DFT results

| Compound | Space group | Case | Functional | Remark | Density of states within about 0.4 eV of the Fermi energy [states/eV per atom] |
|---|---|---|---|---|---|
| trigonal Y3As2Bi | P-3m1 | P3m1 ordered phase, 17% dissimilar pairs | HSE | doubtful: a label or description may not fit the structure that was computed | 0.105 |
| cubic CaIn5O8 | F-43m | external pressure of 5 GPa | HSE | - | 0.075 |